HfTiSnS₆ in P3m1, #156 was studied in B3LYP, where its calculated minimum direct band gap equals 1.743 eV.
Within DSH, Zn4Si3GeO12 in P-1 (at 5 GPa) is found to have a calculated minimum direct band gap of 6.751 eV.
Within hybrid DFT (HSE06), CsHgN3O6 in R3 (-1.5% biaxial strain in the (0001) plane) is found to have a calculated minimum direct band gap of 3.670 eV, an E(ε) − E(0) of 1.323 meV atom⁻¹ and an average in-plane stress (tensile positive) of -0.666 GPa.
Within hybrid DFT (HSE06), ZnIn₄P₄S in R3m, #160 is found to have a calculated minimum direct band gap of 1.386 eV.
Within hybrid DFT (HSE06), Al5InP2As4 in P3m1 (+2% uniaxial strain along [1-100]) is found to have a calculated minimum direct band gap of 1.903 eV, a hole eff. mass (directional harmonic avg.) of 0.310 mₑ, an E(ε) − E(0) of 3.260 meV atom⁻¹ and a uniaxial stress (tension positive) of 2.259 GPa.
B₂PAs in R3m, #160 (+1.2% (10-10) biaxial strain) was studied in DD-PBE0, where its calculated minimum direct band gap equals 3.332 eV.
corundum-type Mg4Ta2O9 in P-3c1 (+0.75% biaxial strain in the (0001) plane) was studied in hybrid DFT (HSE06), where its calculated minimum direct band gap equals 5.885 eV, its E(ε) − E(0) equals 1.250 meV atom⁻¹ and its average in-plane stress (tensile positive) equals 2.724 GPa.
Ba2UZnO6 in Fm-3m was studied in DFT (r2SCAN), where its calculated minimum direct band gap equals 1.953 eV.
C₇H₈S in P2₁, #4 (P = 2 GPa) was studied in rVV10 (remark: doubtful: the cell isn't fully relaxed), where its calculated minimum direct band gap equals 3.188 eV.
Within mBJ, pyrite-type GeN₂ (-3% [111] uniaxial strain) is found to have a calculated minimum direct band gap of 4.370 eV.
Within HSEsol, PF3 in Ama2 is found to have a calculated minimum direct band gap of 7.438 eV and a median of the energy distribution of optical transitions of 13.76 eV.
Within DFT (r2SCAN), ordered Cs₀.₅Rb₀.₂₅K₀.₂₅CdSb in C2/m, #12 (P = 2 GPa) is found to have a calculated minimum direct band gap of 0.646 eV.